Q: What does r2SCAN give for tetragonal MgAl2S4 in #111?
A: The min. optical phonon freq. at Γ (imag. as negative) is 138.3 cm-1.